Calculated properties

(3 NH$_{2}$ + 1 NH$_{3}$) per 4 top Al atoms on AlN(0001), tricarbonyl(trimethylenemethane)ruthenium adsorbed, 1.00 nm² cell by ωB97M-V//r²SCAN+rVV10 (remark: not checked against measurements; the polar slab has an unscreened field) => adsorption energy for molecular (undissociated) adsorption, negative if favorable -0.55 eV
bare C54-TiSi2(001), tricarbonyl(trimethylenemethane)ruthenium adsorbed on a full inhibitor layer of (dimethylamino)trimethylsilane (bound by SiMe3(NMe2) → SiC3H9* + C2H6N*; 1.3 per nm²), less one molecule per cell,, 1.57 nm² cell by r²SCAN+rVV10 (remark: not checked against measurements; the adsorbed molecule has taken so much charge that it has all but reacted; the slab has a lower form) => adsorption energy for molecular (undissociated) adsorption, negative if favorable -3.18 eV
a-SiO$_{2}$ (4.1 OH/nm²), MoO2Cl2 adsorbed on a full inhibitor layer of butyl(dimethylamino)dimethylsilane (bound by SiMe2(nBu)(NMe2) + H* → SiC6H15* + C2H7N; 2.1 per nm²), 1.45 nm² cell by rev-vdW-DF2//r²SCAN+rVV10 (remark: not checked against measurements; one patch of a glass that a learned potential made; the slab has a lower form) => adsorption energy for molecular (undissociated) adsorption, negative if favorable -0.46 eV
amorphous Si$_{3}$N$_{4}$, surface groups: 4.3 NH$_{2}$/nm² + 4.3 NH/nm², methoxo(methyl)bis(methylcyclopentadienyl)hafnium adsorbed, 1.16 nm² cell by optB88-vdW//r²SCAN+rVV10 (remark: not checked against measurements; one patch of a glass that a learned potential made; the slab has a lower form) => adsorption energy for molecular (undissociated) adsorption, negative if favorable -1.24 eV